Simulation summary

[r2SCAN] amorphous InGaZnO4 (cooled at 270 K/ps), O atom (bonded to 1 Ga and 2 Zn; to 1 Ga and 3 Zn without the defect; 2.23 Å from the defect) at interstitial H (charge +1; as a hydroxyl; nearest metals Ga at 2.4 Å, Zn at 2.5 Å, Zn at 2.6 Å, In at 2.9 Å and Zn at 2.9 Å) (remark: not checked against measurements; a learned potential made the glass; includes a lasting rearrangement of the glass; without the cell's charged background, about 0.2 eV higher per unit of positive charge; with the core hole its sign may differ): initial-state ΔBE(O 1s) vs. the O mean in the defect-free film = -0.02 eV, initial-state ΔBE(O 1s) vs. the same atom without the defect = -0.49 eV